Computed values

| Compound | Symmetry | Case | Theory | Remark | Minimum principal value of the onsite force-constant tensor Φii of the magnesium atom [eV/Å²] | Middle eigenvalue of the on-site force-constant matrix of Mg [eV/Å²] | Mg self-force constant along the stiffest principal axis [eV/Å²] |
|---|---|---|---|---|---|---|---|
| C | Fd-3m | Mg on C's site, neutral, 2 unpaired electrons | GGA-PBEsol | rough, as its spin state depends on the k-points; sensitive to a small gap between the defect's levels | 22.1 | 22.1 | 30.0 |